First-principles data

r2SCAN+D3(BJ) run on tetragonal Al₂SSe₂ in I4₁md, #109 finished: hole mass (harmonic mean over directions) = 0.532 m_e, energy relative to the Imm2 structure = 46.74 meV/atom
DFT-PBEsol run on orthorhombic Sr₂Ru₄SiGe₃ in Amm2, #38 (remark: doubtful: it relaxed to a cell whose proportions differ from the given one's by over 8%) finished: density of states within about 0.4 eV of the Fermi level = 0.493 states/eV per atom, shear modulus (Hill average) = 58.91 GPa, Young's modulus (Hill average) = 145.4 GPa, highest zone-centre vibration of the computed cell = 396.5 cm⁻¹, energy of mixing from SrRu2Ge2 and SrRu2Si2 in the I4/mmm structure = -3.442 meV/atom, Poisson's ratio (Hill average) = 0.234
DFT-HSE06 run on Ga3N2Sb in Cm finished: volume = 16.3 Å³ per atom
DFT-PBEsol run on monoclinic CsNaIn₂Br₄ in P2/m, #10 (remark: without LO-TO splitting) finished: highest zone-center phonon frequency = 114 cm⁻¹
DFT-PBEsol run on CoIn in Pm-3m, on the lattice of RhIn finished: density of states within about 0.2 eV of the Fermi level = 0.968 states/eV per atom, mean Fermi velocity = 3.226 10⁵ m/s, spin polarisation near the Fermi level = -12.65 %, largest spin moment on one atom = 0.612 μB
rev-vdW-DF2 run on trigonal Hf₂SSe₂Te in P3m1, #156, under uniaxial strain of +1.5% in the [112̄0] direction finished: theoretical band gap = 0.00 eV
r2SCAN+D3(BJ) run on trigonal HfZrTi₂S₈ in P3m1, #156 finished: hole mass (harmonic mean over directions) = 0.766 m_e
DFT-r2SCAN run on rhombohedral Ba₂SrH₃O₃Br₃ in R3, #146 finished: lattice constant a = 7.574 Å, lattice constant c = 15.38 Å, density = 4.258 g/cm³, mean distance to the nearest neighbour = 1.831 Å, shortest distance from O to its first shell of neighbours = 0.967 Å, longest distance from O to its first shell of neighbours = 0.967 Å